Calculated properties

When MoCr5 [No. 65] is calculated with r²SCAN, the minimum Cr–Cr interatomic distance is 2.56 Å and the minimum molybdenum–chromium bond distance d_min is 2.59 Å.
We ran r²SCAN on Cr2RhPt [No. 119] and found that its CIELAB lightness L* is 84, its colour parameter a* is -1, its b* coordinate in CIELAB colour space is 4 and its colour coordinate C* (CIELAB) is 4.
We ran r²SCAN on Ta2W [No. 164] and found that its 5d orbital population per Ta atom (occupied states) is 4.0, its centroid of the occupied Ta 5d PDOS (EF = 0) is -2.03 eV, its 5d orbital population per W atom (occupied states) is 5.0 and its centroid of the occupied W 5d PDOS (EF = 0) is -2.11 eV.
We ran r²SCAN on EuPtGe [No. 198] and found that its bulk modulus B0 is 84 GPa.